{"compound": "Zn_3 cluster on α-cristobalite SiO2(101) (2.4 OSiMe3/nm², 2.4 OH/nm²)", "system": "most stable configuration found, no reaction with the surface", "method": "PBEsol", "remark": "the same calculation in r2SCAN+rVV10 missed its lab check; an atom lies within the surface; may include a change of the surface itself; includes the cost of raising sunken adatoms to the surface", "detachment energy of one atom to an isolated adatom [eV]": 0.40}
{"compound": "a 4-atom Co cluster on hydroxylated monoclinic HfO2(-111), with 2.3 terminal OH and 2.3 bridging OH per nm²", "system": "lowest form found, unreacted with the surface", "method": "r²SCAN+rVV10", "remark": "this method missed its lab check; rests on an intact structure that is metastable against reacting with the surface", "detachment energy of one atom to an isolated adatom [eV]": 1.19}
{"compound": "clean GaN(10-10) surface with an adsorbed Nb_3 cluster", "system": "most stable configuration found, no reaction with the surface", "method": "r²SCAN+rVV10", "remark": "this method missed its lab check; the intact adatom is only metastable; rests on an intact structure that is metastable against reacting with the surface; the flat form isn't level", "detachment energy of one atom to an isolated adatom [eV]": 1.03}
{"compound": "clean GaAs(110) surface with an adsorbed In_6 cluster", "system": "most stable configuration found, no reaction with the surface", "method": "r²SCAN+rVV10", "remark": "this method missed its lab check; a larger cell may hold a lower, longer shape; the program warned about an electronic state; the flat form isn't level", "detachment energy of one atom to an isolated adatom [eV]": 0.68}
{"compound": "clean MgO(100) surface with an adsorbed Fe_5 cluster", "system": "most stable configuration found, no reaction with the surface", "method": "rev-vdW-DF2", "remark": "the same calculation in r2SCAN+rVV10 missed its lab check; a larger cell may hold a lower, longer shape", "detachment energy of one atom to an isolated adatom [eV]": 2.20}
{"compound": "a 5-atom Co cluster on bare RuAl(110)", "system": "lowest form found, unreacted with the surface", "method": "RPBE", "remark": "the same calculation in r2SCAN+rVV10 missed its lab check; a larger cell may hold a lower, longer shape", "detachment energy of one atom to an isolated adatom [eV]": 0.45}
{"compound": "a 5-atom Co cluster on β-Si3N4(10-10) with 4.5 NH2 and 4.5 NH per nm²", "system": "lowest form found, unreacted with the surface", "method": "r²SCAN+rVV10", "remark": "this method missed its lab check; may include a change of the surface itself; an atom lies within the surface; rests on an intact structure that is metastable against reacting with the surface; the program warned about an electronic state", "detachment energy of one atom to an isolated adatom [eV]": 2.11}